With r2SCAN molecular dynamics, we obtain for one impact of a neutral 25 eV Xe atom on p(2×2)-reconstructed clean Si(100) with buckled dimers (normally incident on a substrate at 0 K, aimed 0.1 Å off the outermost silicon atom, along a line 0.10 Å from top-layer silicon and 1.82 Å from silicon 1.4 Å beneath the top, depths from the outermost substrate atom, negative on the vacuum side) (remark: one trajectory, not a mean) a kinetic energy of the slab (at 1.3 fs) of 0.00 eV, a kinetic energy of the slab (at 11.6 fs) of 0.00 eV, a kinetic energy of the slab (at 22.4 fs) of 0.02 eV, a kinetic energy of the slab (at 33.4 fs) of 0.35 eV, a kinetic energy of the slab (at 45.1 fs) of 3.29 eV and a kinetic energy of the slab (at 47.6 fs) of 4.71 eV.